DFT results

PBE0-D3(BJ)//ωB97X-D3(BJ) run on gas-phase dissociative ionization e⁻ + Zr(NHMe)4 → Zr(NHMe)3 + NHMe⁺ (rearranged) + 2 e⁻ (remark: not checked against measurements) finished: 0 K thermochemical threshold energy = 9.85 eV
B2GP-PLYP-D3(BJ)//ωB97X-D3(BJ) run on dissociative electron ionisation of an isolated V(SiH₃)Cl₃ molecule giving neutral V(SiH₃)Cl₂, Cl⁺ and 2 outgoing electrons (remark: not checked against measurements; spin-contaminated) finished: 0 K thermochemical threshold energy = 16.31 eV
ωB97M-V//ωB97X-D3(BJ) run on gas-phase dissociative electron attachment e⁻ + SnHMe2 → SnHMe⁻ + CH3 (remark: not checked against measurements) finished: 0 K thermochemical threshold energy = 0.81 eV
ωB97M-V//ωB97X-D3(BJ) run on the gas-phase dissociative ionization e⁻ + Mo(allyl)(CO) → Mo(CO)⁺ + allyl + 2 e⁻ (remark: not checked against measurements; a ground state's spin is unsure) finished: 0 K thermochemical threshold energy = 9.06 eV
CCSD(T)//ωB97X-D3(BJ) run on gas-phase ion-pair formation e⁻ + VMe3 → VMe2⁺ (rearranged) + CH3⁻ + e⁻ (remark: not checked against measurements) finished: 0 K thermochemical threshold energy = 8.93 eV
CCSD(T)//ωB97X-D3(BJ) run on the gas-phase dissociative electron attachment e⁻ + MgI2 → MgI + I⁻ (remark: not checked against measurements) finished: 0 K thermochemical threshold energy = 0.42 eV
r2SCAN-D4//ωB97X-D3(BJ) run on dissociative electron attachment to gas-phase NbO₂Cl yielding NbOCl⁻ + O (remark: not checked against measurements) finished: 0 K thermochemical threshold energy = 5.18 eV
ωB97M-V//ωB97X-D3(BJ) run on gas-phase dissociative electron attachment e⁻ + NiF(dmap) → NiF⁻ + dmap, dmap: 1-dimethylamino-2-propoxo (remark: not checked against measurements; a ground state's spin is unsure; an electronic state is unsure) finished: 0 K thermochemical threshold energy = 3.11 eV
PBE0-D3(BJ)//ωB97X-D3(BJ) run on dissociative electron attachment to gas-phase CH₂=CF giving H⁻ + C₂HF, parent molecule: 1-fluorovinyl radical (remark: not checked against measurements) finished: 0 K thermochemical threshold energy = 1.74 eV
PBE0-D3(BJ)//ωB97X-D3(BJ) run on gas-phase dissociative attachment (e + TaF₅(PH₃) → F + TaF₄(PH₃)⁻, anion made up of weakly associated fragments) (remark: not checked against measurements) finished: 0 K thermochemical threshold energy = 4.58 eV
ωB97M-V//ωB97X-D3(BJ) run on the gas-phase dissociative ionization e⁻ + AuCl(CO) → AuCl + CO⁺ + 2 e⁻ (remark: not checked against measurements) finished: 0 K thermochemical threshold energy = 16.36 eV
r2SCAN-D4//ωB97X-D3(BJ) run on gas-phase dissociative electron attachment e⁻ + TaCl4(acac) → TaCl4 + acac⁻, acac: acetylacetonato (remark: not checked against measurements) finished: 0 K thermochemical threshold energy = 1.69 eV
CCSD(T)//ωB97X-D3(BJ) run on the gas-phase dissociative electron attachment e⁻ + SiHMe3 → SiMe3 + H⁻ (remark: not checked against measurements) finished: 0 K thermochemical threshold energy = 3.29 eV
B2GP-PLYP-D3(BJ)//ωB97X-D3(BJ) run on gas-phase dissociative ionization e⁻ + AlMe(NEt2) → AlMe + NEt2⁺ (rearranged) + 2 e⁻ (remark: not checked against measurements) finished: 0 K thermochemical threshold energy = 7.46 eV
PBE0-D3(BJ)//ωB97X-D3(BJ) run on the gas-phase dissociative electron attachment e⁻ + ZrCpF2 → ZrF2 + Cp⁻ (remark: not checked against measurements; a ground state's spin is unsure) finished: 0 K thermochemical threshold energy = 2.85 eV
CCSD(T)//ωB97X-D3(BJ) run on dissociative electron ionisation of an isolated NHCl molecule giving neutral NCl, H⁺ and 2 outgoing electrons (remark: not checked against measurements) finished: 0 K thermochemical threshold energy = 16.89 eV
r2SCAN-D4//ωB97X-D3(BJ) run on gas-phase ion-pair formation e⁻ + IrCp(CO)(NCMe) → IrCp(NCMe)⁻ + CO⁺ + e⁻, NCMe: acetonitrile (remark: not checked against measurements) finished: 0 K thermochemical threshold energy = 15.74 eV
B2GP-PLYP-D3(BJ)//ωB97X-D3(BJ) run on gas-phase dissociative electron attachment e⁻ + AlCl2(OMe) → AlCl(OMe) + Cl⁻ (remark: not checked against measurements) finished: 0 K thermochemical threshold energy = 1.46 eV
r2SCAN-D4//ωB97X-D3(BJ) run on the gas-phase dissociative electron attachment e⁻ + CHF3 → CF3⁻ + H (remark: not checked against measurements) finished: 0 K thermochemical threshold energy = 2.76 eV
CCSD(T)//ωB97X-D3(BJ) run on gas-phase dissociative ionization e⁻ + nPrSH → CH2CH2SH + CH3⁺ + 2 e⁻, parent molecule: 1-propanethiol (remark: not checked against measurements) finished: 0 K thermochemical threshold energy = 13.54 eV
CCSD(T)//ωB97X-D3(BJ) run on the gas-phase dissociative electron attachment e⁻ + BMe(AsH3) → B(AsH3) + CH3⁻ (remark: not checked against measurements; a ground state's spin is unsure) finished: 0 K thermochemical threshold energy = 3.65 eV
CCSD(T)//ωB97X-D3(BJ) run on gas-phase ion-pair formation e⁻ + AlH2(iBu) → AlH2⁻ + iBu⁺ (rearranged) + e⁻ (remark: not checked against measurements) finished: 0 K thermochemical threshold energy = 8.80 eV
PBE0-D3(BJ)//ωB97X-D3(BJ) run on dissociative electron attachment to gas-phase Mo(O)HCl yielding MoHCl⁻ + O (remark: not checked against measurements) finished: 0 K thermochemical threshold energy = 4.63 eV
ωB97M-V//ωB97X-D3(BJ) run on the gas-phase dissociative ionization e⁻ + GaCl(NH2) → Ga(NH2) + Cl⁺ + 2 e⁻ (remark: not checked against measurements) finished: 0 K thermochemical threshold energy = 15.37 eV